First-principles data

Mn4AuC2As (P-6m2), neutral Mn vacancy (site 2 of 2), 32-atom cell
functional: r2SCAN+rVV10
DOS within ~0.4 eV of EF: 0.466 states/eV per atom
spin polarisation of the electronic states near the Fermi level: -25.51 %
total spin moment per cell: 36.94 μ_B
maximum local spin moment: 2.749 μ_B

FePd2Zn (P4/mmm)
functional: PBEsol
total magnetic moment per atom: 0.8 μB per atom